{"compound": "bare (0001) surface of hexagonal La₂O₃", "system": "reaction La* + NbCl5(g) → [1 Nb in La's place, with 2 Cl adsorbed]* + LaCl3(g) at a top La atom (originally bonded to 6 O), 1.20 nm² slab cell", "method": "HSE06-D3(BJ)//r2SCAN+rVV10", "remark": "not checked against measurements", "conversion reaction energy [eV]": -3.54}